Calculated properties

With ωB97M-V/SMD//B3LYP-D4 with no outer waters, we obtain for TiO(C9H7NO)(H2O)4²⁺ (aq) (distorted octahedral, singlet, ligand bound by 1 phenolic O, protonated at ring N; ligand, in any protonation state: 8-hydroxyquinolinate) a Wiberg bond order from Ti to the ligand's phenolic O of 0.78, a Wiberg bond order from Ti to oxo of 2.00, a lowest Wiberg bond order from Ti to water of 0.12 and a highest Wiberg bond order from Ti to water of 0.36.